First-principles data

With HSE06 hybrid DFT, we obtain for SiS2 (silicon disulfide) [No. 72] a lowest optical phonon at the zone centre (negative if imaginary) of -56.76 cm⁻¹. With r2SCAN+rVV10, we obtain for PdTeO3 [No. 11] a lowest optical phonon at the zone centre (negative if imaginary) of 87.93 cm⁻¹.